First-principles data

compound, case, functional, remark, "lg of the substrate-to-substrate uptake rate ratio, Cu(111) divided by SiOCH, T = 250 °C", "lg of the substrate-to-substrate uptake rate ratio, Cu(111) divided by SiOCH, T = 400 °C"
"Cu(111) (bare) versus SiOCH, represented by methylated amorphous SiO₂ with 2.8 Si–CH₃ and 1.4 OH per nm²", "initial uptake of Si2Cl6 with no inhibitor, precursor at 10 Pa", transition-state theory on rev-vdW-DF2//r2SCAN+rVV10 (no better than guessing on published processes), "this method missed its lab check on sticking probabilities; first steps on ideal surfaces, not a film's selectivity; one patch of a glass that a learned potential made; the slab may have a lower form; this approach missed its lab check on selectivity; uptake on Cu(111) may be too low", 2.0, 1.8